{"compound": "strontium monoaluminate", "space_group": "C2", "system": "(110) surface", "method": "r2SCAN", "surface energy [J/m²]": 1.42}
{"compound": "Ca2 Pb1 Sn1 Te4", "space_group": "P4/mmm", "system": "(102) surface", "method": "r2SCAN+rVV10", "surface energy [J/m²]": 0.52}